First-principles data

Q: What does r²SCAN give for Ge substituting for Pd in VPd3 (space group Pm-3m) (1 in 24) (remark: doubtful)?
A: The substitution energy is -0.5 eV.

Task: estimate the DFT-LDA result for Pt substituting for Ru in CsCl-type RuSi (space group Pm-3m) (1 in 16) (remark: doubtful).
Answer: density of states within about 0.4 eV of the Fermi level 0.331 states/eV per atom

Q: What does HSE give for Al2NP (space group P3m1)?
A: The calculated widest gap near the Fermi level is 0.565 eV and the calculated gap between filled and empty levels is 0.565 eV.

Q: What does GGA-PBEsol give for BiSnAg (space group I4mm)?
A: The density of states within about 0.2 eV of the Fermi level is 0.422 states/eV per atom and the mean Fermi velocity is 8.751 10⁵ m/s.

Task: estimate the r²SCAN result for a film with its surfaces parallel to the (100) planes of Bi3La (~9 Å slab cut parallel to the {110} planes of the tetragonal parent structure).
Answer: density of states within about 0.2 eV of the Fermi level 0.551 states/eV per atom

Q: What does DFT-LDA give for the (100) face of GaZnTiHf (space group I-4m2) (8.2 Å thick film)?
A: The density of states within about 0.2 eV of the Fermi level is 1.079 states/eV per atom.

Q: What does HSE12 give for the (11-20) face of SnHgS (space group P3m1) (3.9 Å thick film)?
A: The ionization energy is 5.6 eV.

Q: What does r²SCAN give for the (110) face of Ga2SiSe (space group I-42d) (8.0 Å thick film)?
A: The electron affinity is 4.1 eV.

Task: estimate the rMS-RPBEl result for AuPdTi4 (space group P4/mmm).
Answer: volume 17 Å³/atom

Q: What does HSE give for the (110) face of AuCa2Sr (space group P4mm) (5.3 Å thick film)?
A: The density of states within about 0.2 eV of the Fermi level is 0.801 states/eV per atom.

Task: estimate the HSE result for a neutral Cd-on-Sn antisite defect in Sn2CdPb3S6 (space group P-1) (36-atom supercell, referenced to the pure elements) (remark: doubtful: it includes the strain energy of another functional's geometry).
Answer: defect formation energy -0.5 eV

Task: estimate the r²SCAN result for HgP2 (space group P63/mmc).
Answer: calculated smallest direct gap 0.333 eV

Task: estimate the r²SCAN result for the (100) surface of YZrBi (space group I4/mmm) (6.4 Å film).
Answer: surface energy 1.3 J/m2

Q: What does HSE give for a P dopant on an O site in β-beryllium monoxide (sublattice concentration 1/16)?
A: The calculated widest gap near the Fermi level is 3.699 eV, the calculated gap between filled and empty levels is 2.031 eV, the net spin moment of the cell is 1 μB and the largest spin moment on one atom is 0.305 μB.
Measurements on undoped BeO (P63mc) find a band gap of 10.59 eV (ground-state structure, not zinc-blende).

Q: What does HSE give for a Mn dopant on a Si site (site 2 of 5) in 15R-carborundum (sublattice concentration 1/20)?
A: The calculated gap between filled and empty levels is 0.000 eV, the net spin moment of the cell is 3 μB and the largest spin moment on one atom is 3.266 μB.

Q: What does r²SCAN give for GaAl3Ag4Te8 (space group Cm)?
A: The density of states within about 0.4 eV of the Fermi level is 0.066 states/eV per atom and the energy of mixing from AgAlTe2 and AgGaTe2 in the Pmn21 structure is 0.044 meV/atom.

Task: estimate the r2SCAN+rVV10 result for the (010) surface of Bi2InS4Cl (space group C2/m) (5.8 Å film).
Answer: electron affinity 4.3 eV

Q: What does optB86b-vdW give for the (0001) face of Zn3Ta (space group P63/mmc) (11.1 Å thick film)?
A: The density of states within about 0.2 eV of the Fermi level is 0.653 states/eV per atom.

Q: What does DFT-LDA give for the (101) face of PtCo (space group I41/amd) (10.0 Å thick film)?
A: The work function is 5.3 eV.

Task: estimate the DFT-LDA result for a Sn dopant on a Mg site in Mg2BaGe2 (space group I4/mmm) (sublattice concentration 1/10) (remark: doubtful: it includes the strain energy of another functional's geometry).
Answer: substitution energy 0.5 eV

Task: estimate the PET-OMat-S (machine-learned potential) result for the (100) surface of La2Ni2In (space group P4/mbm) (7.5 Å film).
Answer: surface energy 0.9 J/m2

Q: What does SOGGA give for the (110) face of Mn (elemental manganese) (space group Pm-3n) (8.5 Å thick film) (remark: doubtful)?
A: The net moment is 0.9 μB/atom.

Q: What does HSE give for the (10-10) surface of Ca6Pd2Ge (space group P-62m) (20.1 Å film)?
A: The calculated band gap is 0.0 eV.

Task: estimate the GGA-PBEsol result for the (010) face of Ag4La5 (space group C2/m) (6.0 Å thick film).
Answer: work function 3.1 eV

Task: estimate the GGA-PBEsol result for a Ga dopant on an Al site (site 2 of 3) in Al4CuAg3La2 (space group P-4m2) (25% Ga doping).
Answer: density of states within about 0.4 eV of the Fermi level 0.630 states/eV per atom

Q: What does HSE give for a Hg dopant on an Al site (site 1 of 3) in Al2ScN3 (space group P-6m2) (sublattice concentration 1/12)?
A: The lattice constant a is 3.497 Å, the lattice constant c is 12.81 Å, the mean distance from the doped site to its 5 nearest neighbours is 2.215 Å and the change in volume per atom is 2.887 %.

Q: What does r²SCAN give for Ba substituting for Sr in Sr2PdGa10 (space group I4/mmm) (1 in 4)?
A: The substitution energy is -0.1 eV.

Q: What does r2SCAN+SOC give for the (10-11) face of AgPd4 (space group R-3m) (4.8 Å thick film) (remark: doubtful: it includes the strain energy of another functional's geometry)?
A: The surface energy is 1.6 J/m2.

Q: What does HSE give for a Ga dopant on a Si site in Co3Si (space group P63/mmc) (sublattice concentration 1/6)?
A: The density of states within about 0.4 eV of the Fermi level is 0.308 states/eV per atom, the spin polarisation near the Fermi level is -20.87 %, the net spin moment of the cell is 29.48 μB and the largest spin moment on one atom is 1.800 μB.

Task: estimate the PBEsol+DMFT result for RuTiSr4O8 (space group Cmmm).
Answer: largest lasting moment of a d shell in the paramagnet 1.653 μB and largest instantaneous moment of a d shell 2.023 μB

Q: What does PET-OMAD-S (machine-learned potential) give for NbMo2TiC4 (space group C2/m)?
A: The bulk modulus is 293 GPa.

Q: What does PBEsol+U give for the (100) face of V2HfCaO8 (space group I-4m2) (10.5 Å thick film)?
A: The ionization energy is 7.2 eV.